First-principles data

the reaction EtCpH* → (EtCp)* + H* on Ni/Si-terminated NiSi(111) precovered with 1.9 (EtCp) per nm², 1.54 nm² cell, EtCpH: 1-ethylcyclopentadiene | RPBE//rev-vdW-DF2 (remark: not checked against measurements) | reaction energy (each species adsorbed separately): -0.96 eV
CF₃CHO(ads) → CF₃CO(ads) + H(ads) on Ir(111) at a N precoverage of 3.9 nm⁻², supercell area of 1.03 nm² | RPBE//rev-vdW-DF2 (remark: not checked against measurements) | reaction energy (each species adsorbed separately): -0.56 eV
dissociation of adsorbed CHCHO into adsorbed CHCO and H on Rh(100) | rev-vdW-DF2 (remark: not checked against measurements) | reaction energy (each species adsorbed separately): -0.13 eV
the reaction HCOOH* → CHOH* + O* on Ru(10-15) precovered with 1.8 (Cp) per nm², 1.69 nm² cell | rev-vdW-DF2 (remark: not checked against measurements) | reaction energy (each species adsorbed separately): -0.90 eV